DFT results

A neutral Bi-on-Ca antisite in CaLa2CBi (P4/mmm) (30-atom cell, from the pure elements) was studied in MACE-MPA-0 (machine-learned potential), where its formation energy equals 0.4 eV.
Neutral bismuth on the calcium site (BiCa) (site 2 of 2) in Ca2SnBiO6 (No. 146) (30-atom cell, μi = μi(pure element)) was studied in r2SCAN+SOC, where its formation energy equals 4.2 eV.
Cobalt incorporated on the aluminum sublattice (CoAl) in 2H-CuAlO2 (sublattice concentration 1/8) was studied in LDA (remark: doubtful: it includes the strain energy of another functional's geometry), where its substitution energy equals 4.9 eV.
Within r2SCAN+rVV10, a neutral nitrogen vacancy (VN) (site 1 of 3) in Sc3In2Al3N8 (No. 10) (32-atom cell, μi = μi(pure element)) is found to have a formation energy of 4.9 eV.
Within HSE06, SrAu2Ag2 (No. 139) (remark: doubtful: it includes the strain energy of another functional's geometry) is found to have a formation energy of -0.3 eV/atom.
The (010) surface plane of Ti3Ru (No. 63) (8.8 Å slab) was studied in r2SCAN+rVV10+SOC, where its work function equals 4.3 eV.
FePtPd3Ni3 (No. 115) was studied in r²SCAN, where its density of states within about 0.4 eV of the Fermi level equals 0.922 states/eV per atom, its spin polarisation near the Fermi level equals -65.58 % and its largest spin moment on one atom equals 3.435 μB.
Within PBEsol, the (11-20) surface plane of BaIrO3 (No. 186) (11.4 Å slab) is found to have a work function of 4.1 eV.